DFT results

Na5Cu3Ti4O12 [C2/m]
functional: r2SCANh
electronic permittivity: 4.76
lowest optical vibration at Γ: 61 cm⁻¹
highest vibration at Γ, with the longitudinal shift: 788 cm⁻¹
static birefringence: 2.18
lowest polar vibration: 114 cm⁻¹

Ca4CrV3O12 [P-1]
functional: HSE06, on the structure from r2SCAN+U
electronic permittivity: 6.02

CuGeAsS [R3m]
functional: HSE06
electronic permittivity: 11.09
lowest optical vibration at Γ: 67 cm⁻¹
highest vibration at Γ, with the longitudinal shift: 425 cm⁻¹

LiNb3O5F6 [C2/c]
functional: r2SCANh
electronic permittivity: 3.36
lowest optical vibration at Γ: 35 cm⁻¹
highest vibration at Γ, with the longitudinal shift: 944 cm⁻¹

TaO(AsO4) [Cc]
functional: r2SCAN
electronic permittivity: 3.85
lowest optical vibration at Γ: 62 cm⁻¹
highest vibration at Γ, with the longitudinal shift: 1023 cm⁻¹
mean frequency of the polar vibrations: 90 cm⁻¹

V2O5 [Cc]
functional: r2SCAN+U
electronic permittivity: 5.12
lowest optical vibration: 78 cm⁻¹
highest vibration at Γ, with the longitudinal shift: 1083 cm⁻¹
largest principal refractive index: 2.48
largest principal Born charge of V: 9.07 e
experiment: V2O5 (Pmmn): electronic permittivity = 4

Ba2MoO5 [P212121]
functional: r2SCAN
electronic permittivity: 4.31
lowest optical vibration at Γ: 39 cm⁻¹
highest vibration at Γ, with the longitudinal shift: 830 cm⁻¹
mean frequency of the polar vibrations: 126 cm⁻¹

rhombohedral PbNb2O6 [R3m]
functional: r2SCANh
electronic permittivity: 5.19
lowest optical vibration at Γ: -21 cm⁻¹
highest vibration at Γ, with the longitudinal shift: 937 cm⁻¹